Computed values

* LaY3Cr4O12 in Pm: r²SCAN+U stiffness coefficient c44 116 GPa, stiffness coefficient c55 118 GPa, stiffness coefficient c66 92.9 GPa, stiffness coefficient c15 6.8 GPa, stiffness coefficient c25 -2.3 GPa, stiffness coefficient c35 1.1 GPa